First-principles data

Task: estimate the DFT-HSE06 result for H migration along the Si⁰-Si³⁺-O path at the Si(110)/SiO2 interface (model H, entry 52, Si-Si bond length 2.31 Å, Si-O-Si angle 146°) in the +1 charge state under +1.0% strain.
Answer: E_form vs. the atom in crystalline Si and a host of equal charge -1.70 eV, energy difference for the hop (final minus initial) 0.220 eV and E_mig 1.30 eV

Q: What does HSE06 (CP2K, on a learned potential's structure) give for boron diffusion along the Si²⁺–O–Si⁴⁺ bridge (across site 27, ∠Si–O–Si = 161°) in Si(001)/SiO2 interface model A with a net charge of +1?
A: The E_form vs. the atom in crystalline Si and a host of equal charge is 1.49 eV.